Computed values

CuZn2AlSe4 (I-42m) by HSE06 => lattice thermal conductivity along the a axis at 300 K from the Boltzmann transport equation with HSE06 7.45 W/(m·K), HSE06 phonon thermal conductivity in the b direction at 300 K from Boltzmann transport theory 7.45 W/(m·K), κL along c at 300 K (HSE06, phonon BTE) 8.14 W/(m·K), phonon mean free path at 50% cumulative lattice thermal conductivity at 300 K (BTE, HSE06) 141.1 nm, Tr(κL)/3 of the isotope-pure crystal at 300 K from the phonon Boltzmann equation with HSE06 7.80 W/(m·K), relative contribution of four-phonon processes to the scattering of heat-carrying modes at 300 K, from the Boltzmann transport equation with HSE06 14.2 %
AsFNb2O6 (Imma, orthorhombic), (0 1 0) surface by r²SCAN (remark: perhaps lowered by a distortion) => surface energy per unit area 0.1 J/m2